We ran DFT (PBE) on InScGaAlO6 (R3) and found that its formation energy is -2.40 eV per atom.

We ran DFT (PBEsol) on MnFePtNi9 intermetallic (P4mm) and found that its formation energy is -0.07 eV per atom.

We ran PW91 on TiB (titanium boride) (Pnma) and found that its formation energy is -0.83 eV per atom. Experiment gives TiB (Pnma) a formation enthalpy of -0.8302 eV/atom (orthorhombic, 298 K).

When V4CN3 (Pmmm) is calculated with DFT (PBEsol), the formation energy is -1.04 eV per atom.

We ran MACE-MPA-0 (machine-learned potential) on TiFe2Pd intermetallic (P4mm) and found that its formation energy is -0.23 eV per atom.

We ran r2SCAN meta-GGA on Ir2CoPdSi8 (R-3m) (remark: doubtful: it includes the strain energy of another functional's geometry) and found that its formation energy is -0.40 eV per atom.

We ran DFT (PBEsol) on NbSi2C3 (P3m1) and found that its formation energy is 0.02 eV per atom.

When Ni2GeBi (Amm2) is calculated with DFT (PBE), the formation energy is -0.06 eV per atom.

We ran DFT (PBE) on Sc2InAlO6 (R3) (remark: doubtful: it includes the strain energy of another functional's geometry) and found that its formation energy is -2.83 eV per atom.

When Zn2Ta2O7 (zinc tantalum oxide) (C2/m) is calculated with PW91 (remark: doubtful: it includes the strain energy of another functional's geometry), the formation energy is -2.34 eV per atom.

We ran DFT (PBEsol) on FePd (Pm-3m) (remark: not the ground state; doubtful: it includes the strain energy of another functional's geometry) and found that its formation energy is 0.10 eV per atom.

When NbOTe (Cmmm) is calculated with MACE-MPA-0 (machine-learned potential), the formation energy is -1.28 eV per atom.

We ran r2SCAN+rVV10 on AsPSeTe2 (R3m) and found that its formation energy is 0.05 eV per atom.

When Li3SbS4 (I-43m) is calculated with AM05 (remark: doubtful: it includes the strain energy of another functional's geometry), the formation energy is -0.67 eV per atom.

We ran PET-OMAD-S (machine-learned potential) on GaIn2BN4 (P3m1) and found that its formation energy is -0.04 eV per atom.

We ran PET-OMat-S (machine-learned potential) on MgAg6Cl8 (magnesium silver chloride) (Fm-3m) and found that its formation energy is -0.87 eV per atom.